First-principles data

transition-state theory on RPBE with r²SCAN+rVV10's prefactor predicts that a single manganese atom on the (0001) face of rhenium (remark: the same calculation in r2SCAN+rVV10 missed its lab check on barriers; only a scale, as the barrier is under 3 kT) has a rate per path of hopping in the easiest direction (100 °C) of 1e+11 s⁻¹, a rate per path of hopping in the easiest direction (250 °C) of 2.3e+11 s⁻¹ and a rate per path of hopping in the easiest direction (400 °C) of 3.7e+11 s⁻¹. HSE06 on r²SCAN geometries predicts that an In atom (bonded to 6 O; 3.18 Å from the defect) at interstitial H (charge -1; as H on metal; nearest metals In at 1.8 Å, In at 2.1 Å, Ga at 2.7 Å, In at 3.2 Å and Ga at 3.4 Å) in amorphous indium gallium oxide with an atomic In:Ga ratio of 1:1 (remark: such values missed their lab check, which had only other elements; a learned potential made the glass; usually not the lowest form at this charge; includes a lasting rearrangement of the glass) has a quadrupole coupling C_Q of ¹¹⁵In of 219 MHz. r2SCAN predicts that the complex formed by an interstitial hydrogen atom and a sodium atom occupying a tin lattice site in α-tin(II) oxide (space group #129) (charge state 0) has a Bader charge of Sn (one atom 4.3 Å from the defect's centre) of 1.32 e, a Bader charge of Sn (mean over 2 atoms 4.6 Å from the defect's centre) of 1.31 e and a Bader charge of O (one atom 4.6 Å from the defect's centre) of -1.32 e. CCSD(T) with measured sublimation enthalpies and rev-vdW-DF2's formation energy of the solid gives the reaction 31 Ni(CH2CHCH2)2(g) + 6 Si2Cl6(g) + 18 H2(g) → Ni31Si12(s) + 31 CH3CHCH2(g) + 31 CH2CCH2(g) + 36 HCl(g) a reaction enthalpy at 298 K of 15.29 eV. transition-state theory with Eckart tunneling on r²SCAN-D4//ωB97X-D3(BJ) gives gas-phase abstraction from SiH(CH₃)₃ by CH₃ to form SiH(CH₂)(CH₃)₂ and CH₄ a log10 of the rate constant in cm³ molecule⁻¹ s⁻¹ (100 °C, high-pressure limit) of -16.9, a log10 of the rate constant in cm³ molecule⁻¹ s⁻¹ (200 °C, high-pressure limit) of -16.1, a log10 of the rate constant in cm³ molecule⁻¹ s⁻¹ (300 °C, high-pressure limit) of -15.5 and a log10 of the rate constant in cm³ molecule⁻¹ s⁻¹ (400 °C, high-pressure limit) of -15.1. rev-vdW-DF2 gives the band of the Ge-O stretch of OH bonded to Ge (mixed with the motion of the slab's own bonds; the lower in wavenumber of 2 such; one mode per cell) at the reacting site after the step Ge-O-H* + Hf(NMe2)4 → Ge-O-Hf(NMe2)3* + HNMe2 (earlier: GeCl4 binds at O-H and loses Cl as HCl, then H2O replaces the grafted group's Cl with OH, releasing HCl (three times)) on α-cristobalite SiO2(101) with 4.9 single silanols per nm² (1.6 nm² cell) (remark: such values missed their lab check in r2SCAN+rVV10; the product may have lower forms; less sure, as it couples to atoms that were held) a harmonic wavenumber of 672 cm-1. r²SCAN+rVV10 on rescaled r²SCAN geometries predicts that He at a vacancy trap on the Si sublattice of dinickel silicide (space group #62) (He coordinated by 10 Ni, vacancy formation energy included, He referenced to He gas and removed Si to elemental Si) (remark: not checked against measurements) has a solution energy (without zero-point energy) of 4.28 eV and a solution energy (with zero-point energy from r2SCAN) of 4.36 eV. r²SCAN with a full core hole predicts that an O atom (neighbours In at 2.11 Å (which has 5 O), Ga at 2.14 Å (5 O), In at 2.18 Å (6 O), In at 2.19 Å (5 O)) in amorphous indium gallium oxide with an atomic In:Ga ratio of 1:2 (quenched sample no. 5, free of defects, convolved with a 1 eV broadening function, energies calibrated on the observed peak of ZnO) (remark: not checked against measurements; a learned potential made the glass) has a peak cross-section of the O K-edge absorption (1st of 4 peaks) of 1.27 Mb, a peak cross-section of the O K-edge absorption (2nd of 4 peaks) of 0.83 Mb, a peak cross-section of the O K-edge absorption (3rd of 4 peaks) of 0.87 Mb and a peak cross-section of the O K-edge absorption (4th of 4 peaks) of 0.37 Mb.